Formula & Case & Theory & Remark & Result \\
\hline
Ga-Zn-O in the amorphous phase (Ga:Zn at. ratio 1:5) & O atom (bonded to 4 Zn; 3.15 Å from the defect) at an O vacancy (charge +2; the missing O was bonded to 1 Ga and 2 Zn; nearest metals Zn at 2.2 Å, Zn at 2.3 Å, Ga at 2.7 Å, Ga at 3.1 Å and Zn at 3.3 Å) & LAK on r2SCAN geometries & such values missed their lab check; a learned potential made the glass; includes a lasting rearrangement of the glass & nuclear quadrupole coupling constant C_Q of ¹⁷O -2.00 MHz \\
amorphous Ga-Zn oxide (Ga:Zn = 2:1) & O atom (bonded to 2 Ga and 1 Zn at 1.80 to 2.10 Å) (the lower in coupling of 2 such), defect-free, quenched sample 7 & r2SCAN meta-GGA & such values missed their lab check; a learned potential made the glass; the sign means little, as η is near 1 & nuclear quadrupole coupling constant C_Q of ¹⁷O -4.83 MHz; electric field gradient asymmetry parameter 0.94 \\